Computed values

When an O vacancy near the interface of amorphous Al2O3 on bixbyite In2O3(001) (7.3 Å into the bixbyite In2O3 from interface 1, total charge +1, reaction: H in the O vacancy → the vacancy + H on a nearby anion) is calculated with HISS + transition-state theory with a kT/h prefactor (remark: one path at one site in one model; not checked against measurements), the log10(k_forward [s⁻¹]), ZPE included, at 125 °C is -11.3, the log10(k_forward [s⁻¹]), ZPE included, at 400 °C is -1.2, the log10(k_rev/s⁻¹) with zero-point energy correction at 125 °C is 5.2 and the log10(k_rev/s⁻¹) with zero-point energy correction at 400 °C is 8.6.
When the transition state of the gas-phase ligand exchange Ir(Me-amd)(CO)2 + BH3 → IrH(CO)2 + BH2N(C(CH3)(NCH3))(CH3) (singlet path, step 2 of 2; Me-amd: N,N'-dimethylacetamidinate) is calculated with ωB97X-D3(BJ), the absolute value of the imaginary frequency is 240 cm^-1, the internuclear distance R(Ir–B) of the additional bond between the two reactant fragments is 2.30 Å, the Mayer bond order (MBO) of the additional Ir–B bond linking the reactants is 0.57 and the Hirshfeld fragment charge (first reactant) is 0.20 e.
We ran r2SCAN on interstitial Fe at the 30° Shockley partial in Si (Fd-3m) (Burgers vector 1/6⟨112⟩, line along ⟨110⟩, glide plane (111), core structure: glide set, with its core atoms paired along the line, one defect per 15.4 Å of line) (remark: not checked against measurements) and found that its charge transition level ε(+1/0) in the bulk, relative to the VBM is 0.15 eV.
We ran r²SCAN-D4/SMD//B3LYP-D4 with 12 explicit outer waters on the ionization equilibrium [Cu(C₆H₅N₃)(H₂O)₂]⁺ ⇌ H⁺ + [Cu(C₆H₄N₃)(H₂O)] + H₂O in aqueous media (ligand, in any protonation state: benzotriazole) (remark: the same calculation in ωB97M-V/SMD missed its lab check; the method's mean absolute error on like measurements is 2.6 log units) and found that its −log K_a at 25 °C is 2.2.
When the Al vacancy on Al-terminated A15 Mo3Al(111) (unreconstructed surface, lowest-energy termination) is calculated with RPBE (remark: the same calculation in r2SCAN missed its lab check on pure metals' adatoms; its lowest form is Al vacancy plus Al on Mo's site plus Mo on Al's site; uses lower magnetic states in which it wasn't relaxed; this ideal face wouldn't be stable in equilibrium), the barrier height for migration is 2.31 eV, the diffusion activation energy Q = E_f + E_m, stoichiometric crystal at 300 °C is 2.71 eV and the migration barrier counted from the lowest metastable state on its path is 1.89 eV.
When an ordered substitutional alloy with Sc occupying 1/8 of the Al sites in AlN (P6₃mc) (wurtzite, charge-neutral Al₇ScN₈ supercell, space group P3m1) is calculated with r2SCAN, the average lattice constant a (per host unit cell) is 3.161 Å, the average lattice parameter c referred to the host unit cell is 5.008 Å and the solute-induced change in volume ΔV per atom of scandium, referenced to the pure matrix is 7.2 Å³.
When a freestanding (101)-oriented ZrO₂ thin film 8 cation layers thick, cut from the ferroelectric orthorhombic Pca2_1 phase (polar direction c, surface excess of 3 O per 37 Å² on each side, as peroxo species) is calculated with r²SCAN+rVV10 (remark: not checked against measurements), the relative change in interlayer spacing from the bulk value for cation layers 1 and 2 (layer 1 at the positive face of the polarisation) is -8.1 %, the relative change in interlayer spacing from the bulk value for cation layers 2 and 3 (layer 1 at the positive face of the polarisation) is 12.5 %, the relative change in interlayer spacing from the bulk value for cation layers 3 and 4 (layer 1 at the positive face of the polarisation) is 4.0 %, the relative change in interlayer spacing from the bulk value for cation layers 4 and 5 (layer 1 at the positive face of the polarisation) is -1.8 %, the relative change in interlayer spacing from the bulk value for cation layers 5 and 6 (layer 1 at the positive face of the polarisation) is 5.5 % and the relative change in interlayer spacing from the bulk value for cation layers 6 and 7 (layer 1 at the positive face of the polarisation) is -0.7 %.
When an interstitial O2 molecule in amorphous InGaZnO4 of low density (5.24 g/cm³) (at a site beside a void where it rests at charge 0 as a triplet O2 molecule, with O bonded to no metal, and O bonded to no metal) is calculated with HISS (remark: a learned potential made the glass; not checked against measurements, and a related check on crystals missed; one site in one model), the effective two-electron correlation energy (U_eff) is 0.07 eV.
When CCH₂CH₂CCCHCHC* dissociation into CCH₂CH₂C* and CCHCHC* on Ru(0001) is calculated with r²SCAN+rVV10//rev-vdW-DF2 (remark: not checked against measurements), the reaction energy E_rxn, non-interacting separate adsorbates is -0.48 eV.
We ran RPBE-D3//r²SCAN+rVV10 on WCl5 adsorbed on a free monolayer of h-BN (coverage 0.74 per nm², intact) (remark: not checked against measurements) and found that its adsorption energy, negative when adsorption is favourable is -0.43 eV.
We ran transition-state theory on HSE06-D3(BJ)//r²SCAN+rVV10 with a ωB97M-V cluster correction on the etch step (*O)SiF3 + CF2(g) → SiF3-CF2-*O (CF2 inserting into the Si-O back bond; once the site has reacted with 1 HF) on fluorine-terminated (0001) surface of α-quartz SiO₂ (9.7 F atoms per nm²) (A_cell = 1.44 nm²) (remark: r2SCAN+rVV10 missed its lab check on barriers) and found that its log10 of the rate of passage through the TS in s⁻¹ per free site from the gas-phase reactant at 1 Torr and 25 °C is -23.2, its log10 of the rate of passage through the TS in s⁻¹ per free site from the gas-phase reactant at 1 Torr and 250 °C is -13.1, its log10 of the rate of passage through the TS in s⁻¹ per free site from the gas-phase reactant at 1 Torr and 600 °C is -7.6, its log10 of the rate constant in s⁻¹ for reaction from the adsorbed state at 25 °C is -15.5 and its log10 of the rate constant in s⁻¹ for reaction from the adsorbed state at 250 °C is -4.6.
When antipolar orthorhombic (Pbca) HfO2 with Al on 18.8% of the cation sites and compensating vacancies on 4.69% of the O sites (stress-free, one quasi-random Hf26Al6O61 cell) is calculated with r²SCAN+rVV10, the Bader charge of Al (average) is 2.58 e, the Bader charge of Hf (average) is 2.72 e and the Bader charge of O (average) is -1.41 e.
We ran r²SCAN+rVV10//rev-vdW-DF2 on the elementary step CH₃NC(CH₃)NCH₂O* + O* → CH₃NC(CH₃)NCHO* + OH* on Cu(111) (remark: not checked against measurements) and found that its reaction energy E_rxn, non-interacting separate adsorbates is -0.85 eV.
We ran ωB97X-D3(BJ) on gaseous PBr3⁺ (doublet, cation of: phosphorus tribromide) and found that its zero-point vibrational energy is 0.116 eV.
When gaseous GaCl3(SMe2) (name: trichloro(dimethyl sulfide)gallium) is calculated with B2GP-PLYP-D3(BJ)//ωB97X-D3(BJ) (remark: not checked against measurements), the IE_v is 10.49 eV, the adiabatic ionisation energy (cation relaxes to weakly associated fragments) is 9.35 eV, the adiabatic electron affinity for forming the anion as weakly bound fragments is 0.97 eV and the VDE (fragmented anion, loosely held together) is 3.44 eV.
We ran PBE0-D3(BJ)//ωB97X-D3(BJ) on the gas-phase dissociative electron attachment e⁻ + Si(O)MeCl → Si(O)Me⁻ + Cl (remark: not checked against measurements) and found that its thermodynamic energy threshold E_thr at 0 K is 2.76 eV.
When Ag impurity at the Σ5 (210)[001] symmetric tilt grain boundary in face-centered cubic Rh (area per solute atom of 0.81 nm²) is calculated with PBEsol (remark: only its sign in r2SCAN was checked against measurements), the Rice-Wang embrittlement energy per solute atom, signed negative for embrittlers and positive for cohesion enhancers, solute at its lowest-energy site on either fracture surface is -0.94 eV.
We ran rev-vdW-DF2 on r²SCAN+rVV10 geometries on the reaction Na-O + H2O → Na-OH + H-O of one molecule with one Na-O bond in Na₂Si₂O₅ in the amorphous state (at one typical 2.33 Å bond of the attacked NaO5 unit, leaving-group O attached to 1 Si and 3 Na, its other bonds at 94°, 101° and 113° to this one) (remark: barely checked against measurements; a learned potential made the glass; other bonds change too; probably about 0.2 eV too low, to judge by coupled cluster on molecules; the search is unsure in glasses with a metal; the attacked bond doesn't fully break) and found that its energy of the activated complex relative to the free gas and the bare glass is 0.80 eV and its E_a (from the molecule's lowest state next to the bond) is 1.42 eV.
When fcc Cu(111) leads across roughly 10 Å of liquid-quenched Ta₂N (the lowest in energy of 3 small samples, listed from the bottom up, close-packed rows parallel, the two leads twinned) is calculated with RPBE (remark: the same calculation in r2SCAN missed its lab check; a learned potential made the glass), the rigid work of separation at the weakest rigid cut is 2.07 J/m2, the relaxed separation work at the cut weakest under rigid separation is 1.95 J/m2, the unrelaxed work of separation of the lower Cu/Ta₂N interface is 2.99 J/m2 and the unrelaxed W_ad, Ta₂N/upper Cu is 2.78 J/m2.
We ran rev-vdW-DF2 on r²SCAN+rVV10 geometries on an isolated Mo adatom on free-standing graphene containing a Stone-Wales defect (remark: the same calculation in r2SCAN+rVV10 missed its lab check) and found that its binding energy at the most stable site, relative to the free atom (positive = bound) is 2.34 eV, its E_TS (through-sheet penetration, free atom = 0) is 0.39 eV, its lowest-energy-site energy with respect to an adatom on the pristine monolayer is -1.98 eV and its relative energy of the pass-through transition state (zero: adatom on pristine sheet) is 0.75 eV.
We ran optB88-vdW//rev-vdW-DF2 on the reaction Ni(iPr-amd)* → Ni* + iPr-amd* on Al/Ni-terminated NiAl(110) (iPr-amd: N,N'-diisopropylacetamidinate) (remark: this method puts whole depositions too far uphill) and found that its reaction energy E_rxn, non-interacting separate adsorbates is 0.26 eV.
When the scission of the Si-N bond of Si(NH₂)₂(OH)-NHSiH₃ (a Si3N4 model cluster) by HF₂⁻ in aqueous solution (3 extra explicit H2O, [etchant] = 1 M, associative pathway) is calculated with LC-ωPBE-D3(BJ)/SMD//B3LYP-D4 (remark: this method missed its lab check), the G_rel of the reactant complex (RC) at 25 °C, with the infinitely separated reactants set to zero is 15.8 kJ/mol, the G_rel of the 1st TS (forming Si–F bond, 25 °C, zero at separated reactants) is 39.9 kJ/mol, the Gibbs free energy of the first intermediate (adduct) relative to the separated reactants at 25 °C is -30.6 kJ/mol, the ΔG of the second intermediate vs. separated reactants (adduct, 25 °C) is 48.9 kJ/mol, the Int3 adduct free energy vs. free reactants (25 °C) is 12.9 kJ/mol and the product-complex free energy at 25 °C, referenced to the free reactants is -40.2 kJ/mol.
When a native Rh interstitial (Rhᵢ) in orthorhombic Rh₂Si (Pnma) is calculated with r²SCAN + transition-state theory with r²SCAN vibrations (remark: this method missed its lab check on diffusion in compounds), the log10 D_d ∥ b (defect diffusivity in cm²/s, T = 300 °C) is -5.5.
When the model's 2 Si atoms bonded to three Si and one H in the Si in a stack of nitrided SiO₂/Si(110) is calculated with PBEsol on HSE06 geometries (remark: atoms' shifts narrowly missed their lab check; one small model of the interface; the frozen core made Si's shifts 12% too large in test molecules), the avg. initial-state Si 2p CLS vs. mean BE of interior Si is -0.35 eV, the minimum Si 2p binding-energy shift in the initial-state approximation, referenced to the mean line inside the silicon is -0.41 eV and the initial-state Si 2p binding energy shift (maximum value, zero at the mean line inside the Si) is -0.29 eV.
We ran PBE0-D3(BJ)//ωB97X-D3(BJ) on the gas-phase dissociation ZrCpBr → ZrBr + Cp (remark: not checked against measurements; a ground state's spin is unsure) and found that its bond dissociation energy D_0 is 4.92 eV.
When a freestanding (100)-oriented film of rocksalt MgO (Fm-3m, 8 cation layers thick) (2×2 slab model with a 35 Å² cross section, 5 H₂O added to each of its two faces) is calculated with one-shot HSE06 on r²SCAN+rVV10 orbitals and geometries (remark: this method missed its lab check; some molecules are loosely bound and turn easily; sensitive to the arrangement of H; the k-mesh can miss a band edge), the IP (bulk VBM, average of both sides) is 5.36 eV.
We ran B2GP-PLYP-D3(BJ)//ωB97X-D3(BJ) on gaseous GeF4(PMe3) (name: tetrafluoro(trimethylphosphine)germanium) (remark: not checked against measurements) and found that its IE_v is 10.38 eV, its adiabatic ionisation energy (cation relaxes to weakly associated fragments) is 8.40 eV, its adiabatic electron affinity for forming the anion as weakly bound fragments is 0.82 eV and its VDE (fragmented anion, loosely held together) is 3.97 eV.
When gadolinium-doped wurtzite GaN (16.7% of cation sites) (zero pressure, one Ga₄₀Gd₈N₄₈ SQS, single-domain state) is calculated with r2SCAN (remark: the same calculation in r2SCAN+rVV10 missed its lab check), the piezo coefficient d33 is 6.2 pm/V, the piezo coefficient d31 is -2.9 pm/V, the piezo coefficient d15 is -4.4 pm/V and the d33,f of a substrate-clamped film along the c axis is 3.97 pm/V.
We ran r²SCAN+rVV10 on the removal of one surface atom as GeH2(g) on initially bare Ge(100), with buckled dimers (p(2×2)), after adsorbing 9.4 H per nm² (1.28 nm² cell) (remark: not checked against measurements; a rebuilt layer, which a real surface needn't reach; an upper bound) and found that its ΔE_rem (minimum over sites found, any ligands supplied by the surface) is 4.00 eV.
When gaseous SnCl3(OtBu)⁺ (doublet, cation of: (tert-butoxo)trichlorotin) is calculated with ωB97X-D3(BJ) (remark: the ion is at best metastable), the max. Hirshfeld spin on any one Cl atom is 0.01 and the spin population on t-BuO (Hirshfeld) is 0.98.
When the gas-phase reaction Sn(MeCp)2 → Sn(MeCp) + MeCp is calculated with ωB97M-V//PBE0-D3(BJ) (remark: not checked against measurements), the bond dissociation enthalpy at 298 K is 257.2 kJ/mol, the G(products) − G(reactants) at 298 K and 1 bar is 195 kJ/mol, the G(products) − G(reactants) at 500 K and 1 bar is 152 kJ/mol and the G(products) − G(reactants) at 700 K and 1 bar is 109 kJ/mol.
When a free-standing 0.65 nm diameter [10-10] nanowire of WC (P-6m2) (16 atoms per repeat, as W8C8, 300 K, current along the wire) is calculated with PBEsol + non-self-consistent spin-orbit coupling on rescaled r²SCAN geometries (remark: not checked against measurements; functionals differ widely on its moments; gapped, so only thermal carriers conduct and the value is very unsure), the ballistic conductance G_b is 0.0293 G₀, the area-normalized ballistic conductance is 0.0069 ×10¹⁵ S/m², the specific ballistic conductance (G/A) divided by its bulk value is 0.0232 and the conductivity ratio σ/σ_bulk assuming equal, constant relaxation times is 0.0062.